Computed values

Calculations on Au3In2Bi (C2/m, #12) with DFT-PBE yield an average Bi-site bond length (8 nearest neighbors) of 3.034 Å.